r2SCAN+U run on La4Ti5Si4O22 (C2/m) finished: electrons per atom (filled shells, Si 3p) = 0.9, band centre from the valence band top (filled shells, Si 3p) = -7.60 eV, electrons per atom (filled shells, O 2p) = 5.0, band centre from the valence band top (filled shells, O 2p) = -5.58 eV
r2SCAN+rVV10 run on InPS4 (C2221) finished: electrons per atom (filled shells, In 5s) = 1.0, band centre from the valence band top (filled shells, In 5s) = -6.22 eV, electrons per atom (filled shells, In 5p) = 1.5, electrons per atom (filled shells, P 3p) = 2.8, electrons per atom (filled shells, S 3p) = 4.5, band centre from the valence band top (filled shells, S 3p) = -2.43 eV
DFT-r2SCAN run on Nb4Pt5Ge5 (I-4) finished: electrons per atom (filled shells, Ge 4p) = 3.0, band centre from the valence band top (filled shells, Ge 4p) = -2.79 eV
DFT-r2SCAN run on La4CuGa3 (P4/mmm) finished: electrons per atom (filled shells, La 5d) = 2.2, band centre from the Fermi level (filled shells, La 5d) = -1.80 eV, electrons per atom (filled shells, La 4f) = 0.2, band centre from the Fermi level (filled shells, La 4f) = -1.07 eV, electrons per atom (filled shells, Cu 3d) = 9.7, band centre from the Fermi level (filled shells, Cu 3d) = -2.91 eV
DFT-r2SCAN run on Ca5Al2 (R-3m) finished: electrons per atom (filled shells, Al 3p) = 3.9, band centre from the Fermi level (filled shells, Al 3p) = -0.82 eV
DFT-r2SCAN run on CaSnRuO6 (P-31c) finished: electrons per atom (filled shells, Sn 5s) = 0.6, band centre from the Fermi level (filled shells, Sn 5s) = -6.32 eV, electrons per atom (filled shells, Sn 5p) = 0.8, band centre from the Fermi level (filled shells, Sn 5p) = -4.25 eV, electrons per atom (filled shells, Ru 4d) = 5.4, band centre from the Fermi level (filled shells, Ru 4d) = -4.64 eV
DFT-r2SCAN run on PrFe4B4 (P42/n) finished: electrons per atom (filled shells, Pr 5d) = 2.2, band centre from the Fermi level (filled shells, Pr 5d) = -3.53 eV, electrons per atom (filled shells, Fe 3d) = 6.7, band centre from the Fermi level (filled shells, Fe 3d) = -2.78 eV, electrons per atom (filled shells, B 2p) = 2.6, band centre from the Fermi level (filled shells, B 2p) = -4.09 eV
r2SCAN+rVV10 run on KAgHgBr6 (P1) finished: electrons per atom (filled shells, K 3p) = 6.0, band centre from the valence band top (filled shells, K 3p) = -12.75 eV, electrons per atom (filled shells, Ag 4d) = 9.9, band centre from the valence band top (filled shells, Ag 4d) = -2.20 eV, electrons per atom (filled shells, Hg 5d) = 9.9, band centre from the valence band top (filled shells, Hg 5d) = -6.09 eV